Simulation summary

We ran GW (G₀W₀@PBE) on 2H-WSe₂ in P6₃/mmc (+1.6% biaxial strain in the (0001) plane) and found that its calculated VBM–CBM gap is 1.14 eV. Measurements on unstrained WSe2 (layer-type, P63/mmc) find a band gap of 1.2 eV.
We ran PBEsol on tetragonal GeSc₂Se₂Te₂ in I4̄m2 (+1.5% biaxial strain in the (001) plane, other dimensions held) and found that its average nearest-neighbour interatomic distance is 2.781 Å, its min. Sc–1NN distance is 2.723 Å and its longest Sc bond length in the first coordination shell is 2.844 Å.